First-principles data

a free-standing (010) film of 6 cation layers cut from non-polar orthorhombic (Pbcn) ZrO2, indexed on a 5.0 × 5.6 × 5.2 Å cell, bare / one-shot HSE06 on r2SCAN+rVV10 orbitals and geometries (remark: not checked against measurements) / E(parent bulk) − E(monoclinic P21/c bulk): 108.6 meV per cation
slab model of the orthorhombic Pca21 HfO2 (011) surface (free-standing, 8 cation layers), polar axis c, with 5 H2O taken up on each face per 37 Å² cell / r2SCAN on r2SCAN+rVV10 geometries (remark: not checked against measurements) / E(parent bulk) − E(monoclinic P21/c bulk): 61.7 meV per cation